First-principles data

At the r2SCAN level, Ge2MoSi2Ti (space group C2) shows a ⟨d_NN⟩ (Mo site, 14-fold coordination) of 2.873 Å.